DFT results

Crystal & Space group & System & Method & Remark & Result \\
\hline
L12 trinickel silicide & - & substitutional Sb impurity at the Si site, 1 in 8 & PBEsol & - & electronic density of states near the Fermi level (within about 0.4 eV) 0.584 states/eV per atom \\
TaNb$_{3}$Mo$_{4}$ & Pmmm & neutral vacancy on the Mo sublattice (next to 6 Nb and 2 Ta), 32-atom cell & OFR2 & - & electronic density of states near the Fermi level (within about 0.4 eV) 0.814 states/eV per atom \\
SrRhGa6 & P4/mmm & neutral Rh interstitial, 32-atom cell & HSE06 & - & electronic density of states near the Fermi level (within about 0.4 eV) 0.302 states/eV per atom \\
MgCdTe$_{2}$ & C2/m & neutral vacancy on the Te sublattice (next to 4 Cd and 2 Mg), 48-atom cell & r2SCAN & - & electronic density of states near the Fermi level (within about 0.4 eV) 0.097 states/eV per atom \\
Ni2AgCuAl6 & P3m1 & neutral Al vacancy (next to 1 Ag, 6 Al and 4 Ni), 40-atom cell & LDA & - & electronic density of states near the Fermi level (within about 0.4 eV) 0.226 states/eV per atom \\
Ti$_{3}$TaGa$_{2}$N$_{2}$ & P3m1 & substitutional Mn impurity at the Ti site (site 2 of 3), 1 in 12 & HSE06 & - & electronic density of states near the Fermi level (within about 0.4 eV) 0.314 states/eV per atom; spin polarization ratio near the Fermi energy -8.70 %; total magnetic moment per cell 2.997 μ_B; maximum spin magnetic moment on a single atom 3.916 μ_B \\
FeAl & Pm-3m & Pt substituting for Fe, 6.25% Pt & r2SCAN & doubtful: the cells may be in different spin or electronic states, so their differences needn't come from the stated change & electronic density of states near the Fermi level (within about 0.4 eV) 0.727 states/eV per atom; spin polarization ratio near the Fermi energy -51.34 %; total magnetic moment per cell 18.04 μ_B; maximum spin magnetic moment on a single atom 2.190 μ_B \\
W$_{2}$Ir$_{3}$Co$_{3}$ & P$\bar{6}$m2 & - & HISS & - & electronic density of states near the Fermi level (within about 0.4 eV) 0.274 states/eV per atom; spin polarization ratio near the Fermi energy 8.09 %; maximum spin magnetic moment on a single atom 2.039 μ_B \\
TiPd$_{2}$ & I4/mmm & substitutional Sn impurity at the Pd site, 1 in 18 & r²SCAN+SOC & - & electronic density of states near the Fermi level (within about 0.4 eV) 0.511 states/eV per atom \\
MgAg$_{6}$Bi & P$\bar{6}$m2 & - & HSE06 & - & electronic density of states near the Fermi level (within about 0.4 eV) 0.299 states/eV per atom \\
La2Cu2GeSn & P-6m2 & neutral Sn-on-Ge antisite, 24-atom cell & HSE06 & - & electronic density of states near the Fermi level (within about 0.4 eV) 0.280 states/eV per atom \\
In$_{4}$Ga$_{3}$BSb$_{8}$ & P3m1 & - & MS-B86bl & - & electronic density of states near the Fermi level (within about 0.4 eV) 0.087 states/eV per atom; energy relative to the composition-weighted average of InBSb$_{2}$ and InGaSb$_{2}$ in their P3m1 forms -1.381 meV atom⁻¹ \\
Sc2Ir3Rh3B4 & P2/m & - & LDA & - & electronic density of states near the Fermi level (within about 0.4 eV) 0.436 states/eV per atom \\
NbVAl6 & P4/mmm & neutral Al vacancy (next to 8 Al, 2 Nb and 2 V), 32-atom cell & r2SCAN & - & electronic density of states near the Fermi level (within about 0.4 eV) 0.411 states/eV per atom \\
La$_{2}$Cr$_{2}$C$_{3}$ & C2/m & substitutional Mo impurity at the Cr site, 1 in 8 & LDA & - & electronic density of states near the Fermi level (within about 0.4 eV) 0.654 states/eV per atom \\
SrGaSi & P$\bar{6}$m2 & substitutional Ni impurity at the Ga site, 1 in 8 & HSE06 & - & electronic density of states near the Fermi level (within about 0.4 eV) 0.288 states/eV per atom \\